Computed values

| Crystal | Case | Functional | ⟨d(H–Hf)⟩ over 2 Hf neighbors of the defect H [angstrom] | ⟨d(N–Hf)⟩ over 4 Hf neighbors of the defect N [angstrom] |
|---|---|---|---|---|
| ferroelectric orthorhombic HfO$_{2}$ | interstitial H atom next to substitutional N on the O site, net charge -2, oxygen site of coordination number 4, defect symmetry C1 | RPBE at r2SCAN's lattice | 2.004 | 2.119 |